First-principles data

Calculations on the pre-reaction adduct for gas-phase formation of Si(OH)(OCH3)2(CH2CH2CH3) and Si(OCH3)(OSiH3)3 from Si(OCH3)3(CH2CH2CH3) and Si(OH)(OSiH3)3 (singlet; second reactant: a molecular model of a lone silanol; surface modeled: silica) with ωB97X-D3(BJ) yield a Si-O distance (shorter bond that the reaction breaks) of 1.62 Å, a Si-O Mayer bond order (shorter bond that the reaction breaks) of 1.31, a Si-O distance (longer bond that the reaction breaks) of 1.64 Å, a Si-O Mayer bond order (longer bond that the reaction breaks) of 1.13, a r(Si–O) for the shorter of the bonds formed in the reaction of 3.15 Å and a bond order from Mayer analysis of the shorter Si–O bond formed on going from reactants to products of 0.00.
With B3LYP-D4/C-PCM, we obtain for the intermediate in the aqueous cleavage of the Si-O bond of Si(CH3)(OH)2-OSiH3 (a cluster model of a low-k organosilicate) by OH⁻ (4 further explicit waters, etchant at 1 mol/L, associative path; at this point: adduct) an interatomic distance r(Si-O) for the bond to the departing group of 1.862 Å.